Calculated properties

Compound; Case; Method; Remark; K self-force constant along the softest principal axis [eV/Å²]; on-site IFC of K (intermediate axis) [eV/Å²]; on-site IFC of K (stiffest axis) [eV/Å²]
4H-silicon carbide; point defect K_C, 4H phase, h site of the C sublattice, +1 charge state, spin moment 2 μB; HSE06; from a small supercell, whose images affect the defect strongly; 6.1; 6.2; 6.3